DFT results

We ran DFT-PBEsol on O diffusion along the coincidence interface of Mo(110) with Si-terminated 3C-SiC(111) (commensurate 6:5 interface supercell, rotated 19.5°, SiC strained 2.3%/0.2%) (remark: the same calculation in r2SCAN missed its lab check; an idealized interface) and found that its diffusion barrier of interstitial O along [-111] is 1.51 eV and its diffusion barrier of interstitial O along [1-12] is 1.77 eV.

When diffusion of oxygen along the Σ5 (310)[001] symmetrical tilt grain boundary in body-centered cubic niobium is calculated with DFT-PBEsol (remark: the same calculation in r2SCAN missed its lab check), the diffusion barrier of interstitial O along [001] is 0.42 eV and the diffusion barrier of interstitial O along [1-30] is 0.42 eV.